Formula	Symmetry	Theory	Remark	E_f [eV atom⁻¹]
ordered NbSe₁.₇₅S₀.₂₅	P3m1	r2SCAN+D3(BJ)	-	-0.99
Mg-Sc-Zr compound MgScZr	I4mm	PET-OMat-S (machine-learned potential)	-	-0.04
Zr5Ti3Cd4Au4	Pm	PET-OMat-S (machine-learned potential)	-	-0.27
potassium ruthenium oxide (KRuO₃)	R-3m	SCAN+rVV10	doubtful: it includes the strain energy of another functional's geometry	-1.43
titanium ruthenium phosphide (TiRu₃P₂)	Pmc2₁	LDA	doubtful: it includes the strain energy of another functional's geometry	-0.82
RbGeVCl₆	P312	HSE06	doubtful: it includes the strain energy of another functional's geometry	-1.49
zirconium gallium antimonide (Zr₆GaSb₂)	P-62m	r²SCAN	-	-0.75
cadmium tin bismuth antimonide (Cd₂Sn₂Bi₃Sb)	C2	r²SCAN	-	0.01